* ZrSiO4 [I41/amd]: HSE06 with independent particles Abbe value based on the HSE06 electronic structure 53.1, independent-particle optical dielectric constant from the HSE06 band structure 3.47, optical absorption coefficient at 248 nm (HSE06 bands) 0 per μm [lab value: electronic permittivity 3.84 (zircon, at optical frequencies, approximate)]
* thortveitite-type scandium disilicate, wavelength: 193, thickness: 2000, diameter: 50, bias: 3, gap: HSE06, bands: semilocal, electron mobility: 41: a device simulation on DFT inputs (remark: with an input set by hand) μ$_{n}$ (photodiode) 41.0 cm²/(V s)
* Sr5Nb2O10 [Cmc21]: r²SCANh volume 15 Å3/atom
* PoO2 [Fm-3m]: r2SCAN meta-GGA B$_{0}$ 185 GPa